Compound, Case, Theory, Remark, Standard deviation over sites of the formation energy (charge +1) [eV]
single F-for-O substitution in amorphous-phase InGaZnO₄, "Fermi level at the conduction band minimum, against ½F2 and ½O2", r2SCAN, a learned potential made the glass; not checked against measurements; some sites trap no further electrons, 0.31